DFT results

| compound | space group | system | theory | remark | electron effective mass [electron masses] |
|---|---|---|---|---|---|
| In2AlP2As | P3m1 | +1.5% biaxial strain in the (0001) plane | PBE | - | 0.06 |
| LuInTa2O8 | P2 | - | PBEsol | - | 1.98 |
| MgZn2S3 | Pmn21 | - | LDA | - | 0.19 |
| Rb2SrBaBr6 | P21/c | - | r²SCAN | - | 0.38 |
| SnPbTi2O6 | P4mm | - | PBEsol | doubtful | 1.06 |
| HfSi3O8 | P3m1 | - | PBEsol | - | 0.66 |
| LiSbS3 | R3c | - | PBEsol | doubtful | 0.57 |
| YScTa2O8 | P2 | +0.5% biaxial strain in the (001) plane | LDA | - | 1.77 |
| InAlPAs | R3m | - | LDA | doubtful | 0.08 |
| Cu2InAlO4 | P-6m2 | at 2 GPa | PBE+D3 | doubtful: the differences between the cells may be largely numerical noise or rounding | 0.60 |
| normal spinel magnesium gallate | - | - | PBE | - | 0.27 |
| MgZnSe2 | P3m1 | +1.5% uniaxial strain along [11-20] | RPBE+D3 | - | 0.14 |
| CdZnSe2 | P3m1 | +1.5% uniaxial strain along [0001] | PBE+D3(BJ) | - | 0.07 |
| NaZnHCl2 | Pmmm | at 10 GPa | PBEsol | - | 0.70 |
| Li9P2N | R-3m | -1.5% biaxial strain in the (10-10) plane | optB86b-vdW | doubtful | 0.37 |
| Na2CuCl3 | P-3m1 | - | optB88-vdW | - | 0.37 |
| In5GaSe5S | P3m1 | -1.5% uniaxial strain along [1-100] | PBE+D3(BJ) | - | 0.08 |
| MgZnO2 | Cm | +1.5% uniaxial strain along [001] | PW91 | - | 0.26 |
| Sr2OF2 | Cmmm | - | r²SCAN | - | 0.56 |
| Mo4Se7S | - | atomically thin sheet, -1% biaxial strain in its plane | PW91 | - | 0.95 |
| sodium hydrosulfide (NaSH) | Pbcm | - | RPBE | - | 0.36 |
| Sr2HfTiO6 | P4/mmm | at 3 GPa | r²SCAN | doubtful | 0.70 |
| InAl4P3As2 | R3m | +2.4% biaxial strain in the (0001) plane | PBE | doubtful | 0.14 |
| InGa2Al3N6 | Cm | - | LDA | - | 0.24 |